{"compound": "clean (10-10) surface of AlN", "system": "recoil ejection of N from the surface, kick 50° from the outward normal at a random open azimuth to the N atom, which has 3 N-Al bonds to the surface and is outermost, 0.93 nm² cell at 0 K", "method": "r²SCAN", "mean length of its N-Al bonds to the surface (before the kick) [Å]": 1.80, "pre-kick Bader charge of the kicked N [e]": -2.31, "average QTAIM charge of the Al atoms directly bonded to it before the impulse [e]": 2.37}